Zr2PdGe2 (C2/m), Sn substituting for Ge (next to 1 Ge, 3 Pd and 5 Zr), 1 in 12
functional: vdW-DF-C09
D(E) averaged from about 0.4 eV below to about 0.4 eV above E_F: 0.514 states/eV per atom

purple plague (AuAl2) (Fm-3m), Ni substituting for Al, 1 in 16
functional: DFT (LDA)
D(E) averaged from about 0.4 eV below to about 0.4 eV above E_F: 0.378 states/eV per atom

Ag2 Ge1 Te3 (Cm)
functional: WC
D(E) averaged from about 0.4 eV below to about 0.4 eV above E_F: 0.293 states/eV per atom

Ti8Al4C3N (P2/m), neutral N interstitial, 32-atom cell
functional: SCAN+rVV10
D(E) averaged from about 0.4 eV below to about 0.4 eV above E_F: 0.370 states/eV per atom

Sr2PtCu3As4 (P-4m2), Pb substituting for As (site 2 of 3), 6.25% Pb
functional: DFT-r2SCAN
D(E) averaged from about 0.4 eV below to about 0.4 eV above E_F: 0.365 states/eV per atom

TiPd2 (I4/mmm)
functional: DFT (LDA)
D(E) averaged from about 0.4 eV below to about 0.4 eV above E_F: 0.671 states/eV per atom

Ag3 Ta1 (P4/mmm)
functional: SCAN
D(E) averaged from about 0.4 eV below to about 0.4 eV above E_F: 0.528 states/eV per atom

Ir9 Ni1 W2 (P4/mmm)
functional: r²SCAN+rVV10
D(E) averaged from about 0.4 eV below to about 0.4 eV above E_F: 0.686 states/eV per atom

As6 Bi2 Sn3 (Cm), substitutional aluminum impurity at the tin site (site 1 of 3), sublattice concentration 1/9
functional: DFT-r2SCAN
D(E) averaged from about 0.4 eV below to about 0.4 eV above E_F: 0.248 states/eV per atom

HfNiP (P-6m2), Al substituting for Ni, 1 in 12
functional: DFT-r2SCAN
D(E) averaged from about 0.4 eV below to about 0.4 eV above E_F: 0.420 states/eV per atom

Hf1 Se8 Ta1 Zr2 (P2/m)
functional: rVV10
D(E) averaged from about 0.4 eV below to about 0.4 eV above E_F: 0.328 states/eV per atom

Mo4 Y1 Zr1 (F-43m)
functional: r²SCAN+D3(BJ)-ATM
D(E) averaged from about 0.4 eV below to about 0.4 eV above E_F: 0.855 states/eV per atom

La4 Sb1 Se3 (Pmmm), substitutional sulfur impurity at the selenium site (site 2 of 2), sublattice concentration 1/12
functional: DFT-r2SCAN
D(E) averaged from about 0.4 eV below to about 0.4 eV above E_F: 0.569 states/eV per atom

Bi2 In2 Te5 (P-3m1)
functional: OFR2
remark: doubtful
D(E) averaged from about 0.4 eV below to about 0.4 eV above E_F: 0.361 states/eV per atom

Ga1 N2 P1 Zr4 (P-6m2), neutral phosphorus vacancy, cell size N_atoms = 32
functional: DFT (LDA)
D(E) averaged from about 0.4 eV below to about 0.4 eV above E_F: 0.363 states/eV per atom

Ge4 La1 Ni6 (P-6m2), neutral nitrogen interstitial defect, cell size N_atoms = 33
functional: r²SCAN+SOC
D(E) averaged from about 0.4 eV below to about 0.4 eV above E_F: 0.542 states/eV per atom